| crystal | space group | system | method | mean distance to the nearest neighbour [Å] | distance between the film's outermost nuclei [Å] | shortest distance between two atoms [Å] |
|---|---|---|---|---|---|---|
| (010)-oriented Be₃Zn₃S₄Se₂ surface | Cm, monoclinic | d_slab = 16.8 Å | DFT-PBE | 2.169 | 15.31 | 2.026 |